According to r²SCAN+rVV10, Y2Mn2O7 in Fd-3m has an energy gain of the most stable spin configuration, collinear or otherwise, over ferromagnetic alignment of 0.0 meV per magnetic atom.